Formula & System & Functional & Remark & Result \\
\hline
amorphous SiO2 slab with an areal density of 4.1 OH per nm² & etch step (*O)2SiF2 + H2O(g) → (*O)SiF2(OH) + *OH (H2O breaking the Si-O back bond; once the site has reacted with 1 HF), at a site where one Si atom starts bonded to F at 1.57, F at 1.57, O at 1.61, O at 1.61 Å, 1.45 nm² cell & RPBE//r²SCAN+rVV10 & r2SCAN+rVV10 missed its lab check on barriers; a higher saddle may lie on the way; one patch of a glass that a learned potential made; one site of one small amorphous model; the surface is metastable, as it has a lower form & activation barrier (from the adsorbed state) 1.71 eV; transition-state energy (relative to the separated reactants) 1.30 eV; reverse barrier 1.43 eV \\
bare Ru(0001) slab & reaction Ru(EtCp)(dmpd) → C14H19Ru* + H* (by C-H scission; Ru(EtCp)(dmpd) = (2,4-dimethylpentadienyl)(ethylcyclopentadienyl)ruthenium), 1.01 nm² cell & r²SCAN+rVV10 & this method missed its lab check on barriers; a lower path may exist; crowded by its periodic images; the adsorbed molecule has a nearly broken bond & activation barrier (from the adsorbed state) 1.58 eV \\
β-Si3N4 (0001) surface with NH2 and NH densities of 6.0 and 6.0 nm⁻², respectively & reaction Ru(dmbd)(CO)3 → Ru(dmbd)(CO)2* + CO (neutral ligand's displacement; dmbd = 2,3-dimethylbutadiene), 1.50 nm² cell & HSE06-D3(BJ)//r²SCAN+rVV10 & not checked against measurements & activation barrier (from the adsorbed state) 1.66 eV; transition-state energy (relative to the separated reactants) 1.04 eV; reverse barrier (from an intermediate) 1.08 eV; overall barrier (largest rise from any state to a later one, desorption included) 1.66 eV \\
clean 2×1 surface of pseudomorphic Ge0.875Sn0.125(001) with the Ge in-plane lattice parameter (in-plane strain −1.9%) & reaction SiH4(g) → SiH3* + H* (dissociative adsorption) at the two atoms of one dimer (bare Ge and bare Ge), 2.56 nm² cell & HSE06-D3(BJ)//r²SCAN+rVV10 & r2SCAN+rVV10 missed its lab check on barriers; one random arrangement of the alloy & activation barrier (from the adsorbed state) 0.68 eV; transition-state energy (relative to the separated reactants) 0.21 eV; reverse barrier 1.77 eV; overall barrier (largest rise from any state to a later one) 0.68 eV \\
otherwise clean Si(001)-2x1 strained in plane by −1.5% & reaction H* + H* → H2(g) (recombinative desorption) at the two atoms of one dimer (Si-H and Si-H), 2.29 nm² cell & HSE06-D3(BJ)//r²SCAN+rVV10 & r2SCAN+rVV10 missed its lab check on barriers & activation barrier 2.43 eV; reverse barrier (from the adsorbed products) 0.52 eV \\
hydrogen-terminated Ge(111) surface & reaction SiH4(g) + H* → SiH3* + H2(g) (exchange with a surface group; the molecule's Si atom gives one of its own H atoms to the leaving group, and takes the surface's) at a surface Ge atom, 1.25 nm² cell & rev-vdW-DF2//r²SCAN+rVV10 & not checked against measurements & activation barrier (from the adsorbed state) 2.24 eV; transition-state energy (relative to the separated reactants) 2.11 eV; reverse barrier (from the adsorbed products) 2.48 eV; overall barrier (largest rise from any state to a later one, desorption included) 2.24 eV \\
amorphous WO3 with 4.1 OH per nm² (a model of tungsten's native oxide) & reaction butanal → C4H7O* + H* (by C-H scission), 1.46 nm² cell & rev-vdW-DF2//r²SCAN+rVV10 & r2SCAN+rVV10 missed its lab check on barriers; a higher saddle may lie on the way; an unconfirmed saddle; its electronic state is in doubt; one patch of a glass that a learned potential made & activation barrier (from the adsorbed state) 2.29 eV; transition-state energy (relative to the separated reactants) 1.30 eV \\
OH-terminated α-Al2O3(0001) with a bridging-OH coverage of 15.3 per nm² & reaction (O)2AlMe* + H2O → (O)2Al(OH)* + CH4 (co-reactant's ligand exchange; following O-H* + AlMe3 → O-AlMe2* + CH4 and then O-H* + O-AlMe2* → (O)2AlMe* + CH4; the grafted Al is bonded to one Al, two O and one OH of the surface), 1.37 nm² cell & rev-vdW-DF2//r²SCAN+rVV10 & r2SCAN+rVV10 missed its lab check on barriers; a higher saddle may lie on the way & activation barrier (from the adsorbed state) 1.22 eV; transition-state energy (relative to the separated reactants) 0.58 eV; reverse barrier (from the adsorbed products) 1.57 eV \\
H-saturated 4H-SiC(000-1) with single-bilayer steps & reaction SiCl2(g) + H* → SiHCl2* (insertion in a surface bond) at a surface Si atom at a step's edge, 2.62 nm² cell & HSE06-D3(BJ)//r²SCAN+rVV10 & not checked against measurements & activation barrier (from the adsorbed state) 0.95 eV; transition-state energy (relative to the separated reactants) 0.00 eV; reverse barrier 1.89 eV \\
hydrogenated amorphous Si network (H12Si108) in which 10% of the atoms are H & reaction Si-H + H2O → Si-OH + H2 of one molecule with one Si-H bond, at one 1.5 Å bond picked for a low product, with the attacked Si bonded to 1 H and 3 Si, and the leaving H to 1 Si & r²SCAN+rVV10 & barely checked against measurements; a learned potential made the glass; probably about 0.2 eV too low, to judge by coupled cluster on molecules & activation barrier (from the molecule's lowest state beside the bond) 1.40 eV \\
W(110) with 0.9 F per nm² on its terrace & etch step *W + *F → WF(g) (the W is an adatom, and takes F from the terrace), 1.13 nm² cell & rev-vdW-DF2//r²SCAN+rVV10 & not checked against measurements; a higher saddle may lie on the way; the saddle may be that of another motion & activation barrier 0.33 eV \\
Pt(111), with a quarter layer of O in fcc hollows (2×2) & reaction RuCp2 → Ru(C5H5)* + C5H5* (dissociative adsorption), 1.07 nm² cell & r²SCAN+rVV10 & this method missed its lab check on barriers; a lower path may exist; its electronic state is in doubt & activation barrier (from the adsorbed state) 0.55 eV; transition-state energy (relative to the separated reactants) -0.36 eV; reverse barrier 0.39 eV; overall barrier (largest rise from any state to a later one) 0.55 eV \\